With r2SCAN, we obtain for Rb5LaMo4O16 [P2/m] a m_e* (DOS) of 7.5 m_0, an effective density of states in the conduction band at 300 K of 5.2e+20 cm⁻³, an energy difference between the first and second conduction bands of 0.00 eV, a hole effective mass m_h* of 12 m_0, a density of states effective mass of holes of 8.7 m_0 and a 300 K effective density of valence-band states N_V of 6.5e+20 cm⁻³.
Calculations on Ra3Rh2H12 [P-3m1] with r2SCAN yield a m_e* (DOS) of 2.6 m_0, an effective density of states in the conduction band at 300 K of 1.1e+20 cm⁻³, an energy difference between the first and second conduction bands of 0.84 eV, a hole effective mass m_h* of 8.6 m_0, a density of states effective mass of holes of 14 m_0 and a 300 K effective density of valence-band states N_V of 1.3e+21 cm⁻³.
Calculations on C10H9ClN2O4 [Pc] with r2SCAN+rVV10 yield a m_e* (DOS) of 12 m_0, an effective density of states in the conduction band at 300 K of 1e+21 cm⁻³, an energy difference between the first and second conduction bands of 0.00 eV, a hole effective mass m_h* of 3.0 m_0, a density of states effective mass of holes of 4.9 m_0 and a 300 K effective density of valence-band states N_V of 2.7e+20 cm⁻³.
With r2SCAN, we obtain for NbYCa2O6 [Pc] a m_e* (DOS) of 5.2 m_0, an effective density of states in the conduction band at 300 K of 2.9e+20 cm⁻³, an energy difference between the first and second conduction bands of 0.00 eV, a hole effective mass m_h* of 7.1 m_0, a density of states effective mass of holes of 9.9 m_0 and a 300 K effective density of valence-band states N_V of 7.8e+20 cm⁻³.
With r2SCAN+rVV10, we obtain for ZnRbO [Immm] a m_e* (DOS) of 5.2 m_0, an effective density of states in the conduction band at 300 K of 3e+20 cm⁻³, an energy difference between the first and second conduction bands of 2.01 eV, a hole effective mass m_h* of 1.0 m_0, a density of states effective mass of holes of 3.4 m_0 and a 300 K effective density of valence-band states N_V of 1.6e+20 cm⁻³.
Calculations on V3MgY4O12 [P-1] with r2SCAN+U yield a m_e* (DOS) of 9.0 m_0, an effective density of states in the conduction band at 300 K of 6.8e+20 cm⁻³, an energy offset of the next same-spin conduction band of 0.00 eV, a hole effective mass m_h* of 14 m_0, a density of states effective mass of holes of 9.8 m_0 and a 300 K effective density of valence-band states N_V of 7.7e+20 cm⁻³.
With r2SCAN, we obtain for Mo4EuK5O16 [P2/m] a m_e* (DOS) of 13 m_0, an effective density of states in the conduction band at 300 K of 1.1e+21 cm⁻³, an energy offset of the next same-spin conduction band of 3.43 eV, an E_CBM(opposite spin) − E_CBM of 3.49 eV, a hole effective mass m_h* of 9.9 m_0 and a density of states effective mass of holes of 6.1 m_0.
Calculations on ordered Sr0.5Ca0.5Te2 [P4/nbm] with r2SCAN+rVV10 yield a m_e* (DOS) of 2.3 m_0, an effective density of states in the conduction band at 300 K of 8.7e+19 cm⁻³, an energy difference between the first and second conduction bands of 0.09 eV, a hole effective mass m_h* of 0.35 m_0, a density of states effective mass of holes of 0.45 m_0 and a 300 K effective density of valence-band states N_V of 7.5e+18 cm⁻³.
With r2SCAN, we obtain for Mg2MnN2 [C2/m] a m_e* (DOS) of 2.4 m_0, an effective density of states in the conduction band at 300 K of 9.3e+19 cm⁻³, an energy offset of the next same-spin conduction band of 1.64 eV, a hole effective mass m_h* of 1.2 m_0, a density of states effective mass of holes of 2.2 m_0 and a 300 K effective density of valence-band states N_V of 8.3e+19 cm⁻³.
Calculations on C14H18Cl3NO2S [P21] with r2SCAN+rVV10 yield a m_e* (DOS) of 13 m_0, an effective density of states in the conduction band at 300 K of 1.1e+21 cm⁻³, an energy difference between the first and second conduction bands of 0.00 eV, a hole effective mass m_h* of 8.8 m_0, a density of states effective mass of holes of 7.1 m_0 and a 300 K effective density of valence-band states N_V of 4.8e+20 cm⁻³.
With r2SCAN+U, we obtain for UTl2F7 [C2/c] a m_e* (DOS) of 16 m_0, an effective density of states in the conduction band at 300 K of 1.7e+21 cm⁻³, an energy offset of the next same-spin conduction band of 0.15 eV, a density of states effective mass of holes of 25 m_0, a 300 K effective density of valence-band states N_V of 3.1e+21 cm⁻³ and a spacing between the uppermost valence band and the next one of like spin of 0.66 eV.
Calculations on AlBiSr2O6 [I4/m] with r2SCAN yield a m_e* (DOS) of 0.39 m_0, an effective density of states in the conduction band at 300 K of 6.1e+18 cm⁻³, an energy difference between the first and second conduction bands of 4.64 eV, a hole effective mass m_h* of 1.8 m_0, a density of states effective mass of holes of 7.6 m_0 and a 300 K effective density of valence-band states N_V of 5.3e+20 cm⁻³.